According to r2SCAN meta-GGA, V (#229) (in tension along [100], other stresses relaxed) (remark: past the first instability in r2SCAN) has a bond length d of the most stretched V–V pair at a tensile strain of 7.5% of 3.206 angstrom, a bond length d of the most stretched V–V pair at a tensile strain of 10% of 3.281 angstrom, a bond length d of the most stretched V–V pair at a tensile strain of 12.5% of 3.355 angstrom, a bond length d of the most stretched V–V pair at a tensile strain of 15% of 3.430 angstrom, a bond length d of the most stretched V–V pair at a tensile strain of 17.5% of 3.504 angstrom and a bond length d of the most stretched V–V pair at a tensile strain of 18.8% of 3.542 angstrom.